Calculated properties

r2SCAN+rVV10 run on Cl-covered Si(001)-2×1, strained by +3.0% in its plane, reaction SiCl2(g) + Cl* → SiCl3* (insertion in a surface bond) at a surface Si atom, A = 2.51 nm² per surface cell (remark: not checked against measurements) finished: adsorption energy before reaction (negative if bound) = -0.27 eV, ΔE_rxn from the separated reactants to the product = -1.84 eV